Calculated properties

According to rev-vdW-DF2, the band of the O-H stretch of weakly hydrogen-bonded OH bonded to Si (one mode per cell) at the reacting site before the step O-H* + (O)2MoCl3* → (O)3MoCl2* + HCl (earlier: MoCl5 binds at O-H and loses Cl as HCl, then the grafted group loses Cl as HCl to another O-H) on amorphous SiO2 surface carrying 4.1 × 10¹⁴ OH/cm² (cell area 1.5 nm²) (remark: such values missed their lab check in r2SCAN+rVV10; one small patch, and a learned potential made the glass) has a harmonic wavenumber of 3647 cm-1.
According to transition-state theory with Eckart tunneling on ωB97M-V//ωB97X-D3(BJ), the gas-phase protolysis RuOF4 + HI → RuOF3I + HF (remark: this method missed its lab check on rates; part of the path wasn't followed, so the barrier may be higher) has a log10 of the reaction probability per collision (100 °C, high-pressure limit) of -10.7, a log10 of the reaction probability per collision (200 °C, high-pressure limit) of -9.2, a log10 of the reaction probability per collision (300 °C, high-pressure limit) of -8.1 and a log10 of the reaction probability per collision (400 °C, high-pressure limit) of -7.4.
At the HSE06 on r2SCAN geometries level, an O atom (bonded to 3 In; 3.97 Å from the defect) at interstitial H (charge -1; as a hydroxyl; nearest metals In at 2.6 Å, In at 2.7 Å, In at 2.8 Å, In at 2.8 Å and In at 2.9 Å) in amorphous In2O3 (remark: such values missed their lab check; a learned potential made the glass; metals trap two of the electrons, and in HSE06 such forms are almost never as stable as charge +1; includes a lasting rearrangement of the glass) shows a quadrupole coupling C_Q of ¹⁷O of 4.81 MHz.
According to r2SCAN+rVV10 + transition-state theory with a kT/h prefactor, an unsaturated bond on a Ga atom bonded to three N atoms, close to the interface of HfO2 on GaN(0001) (0.7 Å into the GaN from interface 1, the Ga face, (0001), of GaN against HfO2, total charge 0, reaction: Ga-H + H′2 → Ga-H′ + HH′) (remark: one path at one site in one model; not checked against measurements) has a log10 of the zero-point-corrected forward rate per second (at 125 °C) of -5.7, a log10 of the zero-point-corrected forward rate per second (at 400 °C) of 2.1, a log10 of the zero-point-corrected reverse rate per second (at 125 °C) of -5.7 and a log10 of the zero-point-corrected reverse rate per second (at 400 °C) of 2.1.
At the HISS + one-dimensional multiphonon theory with HSE06 coupling level, Re at the Ti position in rutile O2Ti (space group P42/mnm) (μ_tot(q = +3) = 0 μB, μ_tot(q = +2) = 1 μB) (remark: depends on the cell's size; the host also self-traps holes; other routes probably dominate; such values missed their lab check badly, and real capture can be far faster) shows a direct multiphonon capture cross-section at 300 K (hole capture at charge +2) of 2.1e-20 cm².
According to HISS, an In dangling bond (backed by two P and one O) with Si in place of the In near the interface of Al2O3 on In-terminated InP(001) (0.4 Å into InP from interface 1 (cation-terminated top (001) face of InP, in contact with Al2O3)) (remark: one site in one model; the same calculation in HSE06 missed its lab check) has a transition level above valence band of InP (+1/0) of 1.08 eV.
According to PBEsol ΔSCF on r2SCAN+rVV10 geometries, an O atom (bonded to H and O, and to Co of the surface) of intact adsorbed H2O2 on bare Co(0001) surface (θ = 1.19 nm⁻²) (remark: not checked against measurements; at best metastable, as a reacted form is lower) has a core-level O 1s binding-energy shift (relative to O bonded to H and O in gaseous H2O2, after adding the adsorbate-free surface's work function) of -2.97 eV.
At the r2SCAN+rVV10//rev-vdW-DF2 level, CH4 adsorbed on the Al-terminated (110) face of Al3Ti after preadsorption of 8.6 CH3 species per nm² (surface cell area 1.4 nm²) (remark: the same calculation in rev-vdW-DF2 missed its lab check on clean surfaces; the surface itself rearranges; the layer rearranges into a lower form than its reference; an adsorbed state may be short-lived; the layer has a lower arrangement that the search missed; the layer is metastable) shows an adsorption energy (negative if bound) of -0.13 eV and a change in adsorption energy from the clean surface (positive if weaker) of -0.01 eV.
According to DFT (r2SCAN), Zn at the Σ11 (113)[1-10] STGB in bcc Mo (solute on the Mo site 1.5 Å away from the interface plane, boundary area of 0.99 nm² per solute atom) (remark: this method missed its lab check) has a segregation energy from a substitutional site in bulk Mo (negative if bound) of -0.46 eV.
According to rev-vdW-DF2//r2SCAN+rVV10, the ligand transfer F* + SiCl2(CH3)2 → Cl* + SiFCl(CH3)2, which hands Cl to a top Ga atom (originally bonded to 3 N and 3 F) on GaN(0001), with three F for every four top Ga atoms (1.40 nm² cell) (remark: not checked against measurements; the polar slab has an unscreened field) has a reaction energy (from the separated reactants to the separated products, in the surface's lowest form found) of -0.89 eV.
According to DFT (r2SCAN), Cd at the C position in CTa2 (space group P-3m1) has a Bader charge of Cd of -0.73 e, a magnetic moment of Cd of 0 μB, a relaxation volume of 18.1 Å³, a shortest Cd-Ta distance of 2.51 Å and a shortest Cd-C distance of 3.14 Å.
According to HSE06-D3(BJ)//r2SCAN+rVV10, the ligand transfer F* + Al(C2H5)3 → C2H5* + AlF(C2H5)2, which hands C2H5 to a top Al atom (originally bonded to 2 O and 2 F) on fluorinated (0001)-oriented alpha-phase Al2O3, fluorine areal density 10.2×10¹⁴ cm⁻² (1.37 nm² surface cell) (remark: not checked against measurements; the starting site has a lower form) has an energy of the most strongly bound state found (relative to the separated reactants) of -2.61 eV and a reaction energy (from the most strongly bound state found to the separated products) of 2.05 eV.